DFT results

tetragonal Ga₃Fe (111) surface [P4₂/mnm], terminated by Ga over 2 Ga, from the bulk band edges by DFT-r2SCAN -> ionization energy 4.77 eV
triclinic C₁₃H₂₀N₂O [P-1], vacant hydrogen site, crystallographic site 2i, (x, y, z) = (0.09, 0.23, 0.51) by DFT-HSE06 -> transition level above valence band (+1/0) 0.84 eV, transition level below conduction band (+1/0) 4.44 eV, transition level above valence band (0/-1) 3.99 eV, transition level below conduction band (0/-1) 1.29 eV
monoclinic CuF₂ (110) surface [P2₁/c], terminated by half a layer of F over half a layer of Cu, half a layer of F and Cu, from the bulk band edges by DFT-r2SCAN -> ionization energy 7.16 eV
monoclinic Al₃Tm₂Si₂ (001) surface [C2/m], terminated by Si over Tm by DFT-r2SCAN -> work function 3.86 eV
trigonal AlYTeO₆ [P-31c], vacant oxygen site by r2SCAN with HSE06 band edges (remark: further charges may be stable) -> transition level above valence band (+2/+1) 2.20 eV, transition level below conduction band (+2/+1) 3.44 eV, transition level above valence band (+1/0) 2.43 eV, transition level below conduction band (+1/0) 3.21 eV
La2Si2O7 [C2/m], O vacancy, site 2c at 0 0 0.5, in the growth that favours it most by r2SCAN with HSE06 band edges (remark: further charges may be stable) -> formation energy with Fermi level in mid gap -0.67 eV
triclinic C₁₄H₂₀CuN₄O₁₂Zn (-111) surface [P-1], terminated by H over H, O, H₂O₂, H and C₂H by r2SCAN+rVV10 -> tensile surface stress averaged over directions 0.3 N/m
tetragonal ordered Mg₀.₇₅Zn₀.₂₅O (001) surface [P4/mmm], terminated by MgO over MgO and MgO, from the bulk band edges by DFT-HSE06 -> ionization energy 5.36 eV
hexagonal Ga₃Zr₅ (0001) surface [P6₃/mcm], terminated by half a layer of Zr over Zr₃Ga₃ by DFT-r2SCAN -> work function 3.46 eV
Au4In [C2/m], (20-1) surface, ending in half a plane of In over Au by DFT-r2SCAN -> tensile surface stress averaged over directions 1.1 N/m
monoclinic BiTeO₄ [C2], vacant tellurium site, growth environment most conducive to this defect, lattice site 4c (0.23, 0.63, 0.64) by r2SCAN with HSE06 band edges (remark: further charges may be stable) -> formation energy with Fermi level in mid gap 5.11 eV
alpha-quartz SiO2 [P3221], As on Si's site next to N on O's site by PBE0 -> transition level above valence band (+1/0) 1.98 eV
Sr2CoGe2O7 [P-421m], (100) surface, ending in half a plane of CoO over O by r2SCAN+U -> empty surface states below conduction bottom 0.40 eV, tensile surface stress averaged over directions 0.1 N/m
scrutinyite-type SnO₂ (010) surface, terminated by 2 O over Sn, from the bulk band edges by DFT-r2SCAN -> ionization energy 7.91 eV; vs lab value: SnO2 (P42/mnm): ionisation energy = 7.9 eV
Fe2(SeO4)3 [P21/c], (010) surface, ending in O (out of Se2O3) over 2 O, O, half a plane of Se, O, Se2O2 (out of Se2O3), O, 2 O, 2 Fe, O, 2 O, O, 2 Fe, 2 O, O, Se2O3, O, 2 O, O and 2 Se by r2SCAN+U -> outer atoms move out from slab middle (O) 0.25 Å
trigonal Al₃DyCl₁₂ (10-12) surface [P3₁12], terminated by Cl over Cl and 2 Cl, from the bulk band edges by DFT-HSE06 (remark: 4f levels left out) -> ionization energy 8.87 eV
monoclinic TaSr₂N₃ [C2/c], carbon dopant on a nitrogen site, 4e Wyckoff site, (x, y, z) = (0, 0.58, 0.25) by r2SCAN with HSE06 band edges (remark: further charges may be stable) -> unpaired electrons (charge +3) 2, unpaired electrons (charge -1) 0.00
orthorhombic Y₃SbO₇ (011) surface [Cmcm], terminated by O over 2 O by DFT-r2SCAN -> filled surface states above valence top 0.19 eV, empty surface states below conduction bottom 0.76 eV, tensile surface stress averaged over directions 2.4 N/m
orthorhombic MnRb₂Te₂ (110) surface [Ibam], terminated by Rb over Te by r2SCAN+rVV10 -> moment within spheres of topmost atoms (Mn) 4.30 μB
rhombohedral Zr₇Sr₂O₁₆ (0001) surface [R-3], terminated by 3 O over 3 Zr, from the bulk band edges by DFT-HSE06 -> ionization energy 7.49 eV
ScGeSbO6 [P42nm], Ge vacancy by r2SCAN with HSE06 band edges (remark: further charges may be stable) -> emission width at 300 K (electron capture at charge -3) 0.67 eV
hexagonal Os₂Mg₄LiH₁₃ [P6₃/mmc], lithium antisite on the magnesium site, 4f site (1/3, 2/3, 0.55), chemical potentials fixed by the decomposition products by r2SCAN with HSE06 band edges (remark: further charges may be stable) -> formation energy with Fermi level in mid gap 1.04 eV
Ba2Ca(BO3)2 [C2/m], K on Ba's site by r2SCAN with HSE06 band edges (remark: further charges may be stable) -> emission width at 300 K (electron capture at charge 0) 0.73 eV
Co3Al3Si4 [Im-3m], neutral Al vacancy, Al-rich by DFT-r2SCAN -> unrelaxed formation energy 2.58 eV, change of net moment 0.0 μB